Task: estimate the r²SCAN result for AlB12C6N10 (Amm2).
Answer: incompressibility 116 GPa

Q: What does r²SCAN give for the (10-10) face of SnTaZr2YC3 (P63mc)?
A: The specific surface energy is 1.73 J/m^2.

Q: What does r²SCAN give for the (10-11) face of molybdenum monoarsenide (P-6m2)?
A: The specific surface energy is 1.60 J/m^2.

Q: What does r²SCAN+U+rVV10 give for the (010) surface of Cu2O (Ima2)?
A: The specific surface energy is 1.54 J/m^2.

Q: What does optB86b-vdW give for Sn32GeS7F48 (R3)?
A: The ρ is 4.97 g cm⁻³ and the decomposition energy ΔEd (compound minus competing phases) is 71 meV atom⁻¹.

Task: estimate the r²SCAN result for Zn2CdMg2S5 (P21).
Answer: shear modulus μ 24 GPa and E 65 GPa

Task: estimate the HSE result for KBa5PoB3O9 (Iba2).
Answer: formation energy from the elements -2.65 eV per atom

Q: What does r²SCAN give for Ni4ZrAs2 (P42/mnm) (remark: the magnetic order is undecided)?
A: The largest site-resolved magnetic moment is 0.13 Bohr magnetons, the Js is 0.07 T, the magnitude of the spin polarisation of the Fermi-level density of states is 9 % and the ferromagnetic stabilization energy relative to the lowest competing magnetic order is 1 meV per magnetic atom.

Q: What does r²SCAN give for Sc14Rb4Se14S7 (C2/m)?
A: The incompressibility is 42 GPa.

Q: What does HSE give for Al2GeTe (I-42d)?
A: The computed minimum direct band gap is 1.61 eV.

Task: estimate the HSE06+D3 result for thallium(I) astatide (Cmcm).
Answer: formation energy from the elements -0.55 eV per atom

Task: estimate the HSE result for ZnZrB2O6 (R-3).
Answer: cell volume per atom 10.0 Å3/atom

Task: estimate the r²SCAN result for GaFe9 (P4/m).
Answer: formation energy from the elements -0.04 eV per atom

Task: estimate the HSE result for Mg3B2N4 (Ccce).
Answer: computed minimum direct band gap 4.26 eV, ρ 1.90 g cm⁻³ and decomposition energy ΔEd (compound minus competing phases) 101 meV atom⁻¹

Q: What does r²SCAN+rVV10 give for HfNb3Se2 (P4mm)?
A: The formation energy from the elements is -0.76 eV per atom.

Task: estimate the the study of adsorption in HSE06 (starting from r²SCAN's structures) result for the (001) surface of NiMn4O5 (I4/m) (slab: large).
Answer: CO adsorption energy (HSE06) -0.13 eV

Task: estimate the HSE result for AlBeMgAgTe4 (P3m1).
Answer: hole Fermi surface complexity factor (HSE06) 1.6, minimum effective mass of holes over all directions at the HSE06 level 0.37 mₑ, HSE06 hole effective mass along the heaviest direction 27.28 mₑ, minimum same-k energy spacing between the topmost valence band and the next near the valence band maximum in HSE06 0.43 eV, assured hole Fermi surface complexity factor (HSE06) 1.6 and assured HSE06 hole DOS effective mass 0.75 mₑ

Task: estimate the r²SCAN result for Ni2IrPd7 (P4/mmm).
Answer: shear modulus μ 67 GPa and E 181 GPa

Task: estimate the HSE result for Ca4Ta2O9 (P21/c).
Answer: computed minimum direct band gap 5.59 eV

Q: What does the study of a defect in DD-RSH-CAM (with r²SCAN's lattice and size correction) give for the point defect N_O in high-temperature hexagonal barium monoaluminate?
A: The DD-RSH-CAM donor transition level below the conduction band minimum is 4.75 eV, the EA − E_VBM of the defect (DD-RSH-CAM) is 4.55 eV and the min(ET − EV, EC − ET) for the deepest defect level in DD-RSH-CAM is 3.30 eV.

Q: What does r²SCAN give for Au3IrZr2 (Amm2)?
A: The ρ is 14.64 g cm⁻³, the cohesive energy Ec is 5.50 eV per atom and the DOS(EF) is 0.315 per eV per atom.

Task: estimate the r²SCAN+rVV10 result for PdCs8I6 (I4/mmm) (species: O2).
Answer: negative of the reaction energy for O2 uptake 7.81 eV per molecule and relative mass taken up as O2 in the first step 0.6 %

Q: What does r²SCAN give for the (20-1) face of Nb10O23 (C2/m)?
A: The work function φ is 3.89 eV.

Q: What does r²SCAN give for ScTbCaO4 (P212121)?
A: The formation energy from the elements is -3.65 eV per atom.

Q: What does r²SCAN give for MgHf4O9 (I-4)?
A: The formation energy from the elements is -3.67 eV per atom.

Task: estimate the r²SCAN result for Ru2CsAs2 (I4/mmm) (face: (0 0 1)).
Answer: area fraction of {001} facets in the Wulff shape 55 %

Q: What does HSEsol give for Be7Cu16PbGe7SiTe32 (P1)?
A: The cell volume per atom is 25.3 Å3/atom.

Task: estimate the r²SCAN result for Nb4Hf2Ge3C4 (P-6m2).
Answer: incompressibility 201 GPa

Task: estimate the r²SCAN result for the (010) face of iron monosilicide (Pnma).
Answer: specific surface energy 2.07 J/m^2

Task: estimate the r²SCAN result for GeAs (R-3).
Answer: incompressibility 22 GPa

Q: What does r²SCAN+rVV10 give for the (100) surface of NaNbS6 (Cc)?
A: The specific surface energy is 0.31 J/m^2.

Q: What does r²SCAN give for Ta6Li5Se12 (P-31m)?
A: The formation energy from the elements is -1.14 eV per atom.